Simulation summary

Pb on the Al site (Pb(Al)) (site 3 of 3) in Al4CO4 (Cmc21) (with 6.25% lead) was studied in GGA-PBEsol, where its net spin magnetization integrated over the cell equals 1 μ_B and its maximum site-projected spin moment equals 0.290 μ_B. Within rVV10, a Ti2NbCN2(110) slab (I4mm) (thickness t = 10.7 Å) is found to have a calculated band gap of 0.00 eV. Within HSE06 hybrid DFT, a neutral Hg-on-Te antisite (next to 3 Cd and 1 Hg) in CdHgSeTe (P3m1) (32-atom cell) is found to have a calculated largest energy gap near the Fermi level of 0.402 eV and a calculated gap between the highest occupied and lowest unoccupied levels of 0.402 eV. Within r2SCAN meta-GGA, V substituting for Zr in MgZrF6 (Fm-3m) (1 in 4) is found to have a net spin magnetization integrated over the cell of 1 μ_B and a maximum site-projected spin moment of 0.887 μ_B. Within rVV10, an isolated sheet of HfZr2Se3Te3 (Cm) (thickness of 2 layers) is found to have a cleaving energy of 0.41 J m-2. Cd on the Si site (Cd(Si)) in Cr3Si-type Mo3Si (with 25% cadmium) was studied in DFT-LDA, where its mean density of states in a window of roughly ±0.4 eV centred on E_F equals 0.482 states/eV per atom. ordered HfS0.75SeTe0.25 (P3m1) was studied in HSE06+D3(BJ), where its mean density of states in a window of roughly ±0.4 eV centred on E_F equals 0.146 states/eV per atom, its Hill-averaged shear modulus G_H equals 30.73 GPa, its E_VRH equals 74.24 GPa, its elastic modulus C11 equals 127.2 GPa, its elastic modulus C12 equals 21.38 GPa and its elastic modulus C13 equals 13.61 GPa. Within r2SCAN+SOC, a neutral Ga vacancy (V(Ga)) (4-fold site) in Ca3Ga4Al2 (C2/m) (27-atom supercell, elemental reference states) (remark: doubtful: it includes the strain energy of another functional's geometry) is found to have a ΔE_f of 1.53 eV.